Simulation summary

At the MACE-MPA-0 (machine-learned potential) level, MnFe<sub>2</sub>ZnN in P4/mmm, No. 123 shows a volume of 11.0 Å³/atom.
At the DFT-HSE06 level, ordered Mg<sub>0.25</sub>Zn<sub>0.75</sub>S in Pm, No. 6 shows a volume of 20.7 Å³/atom.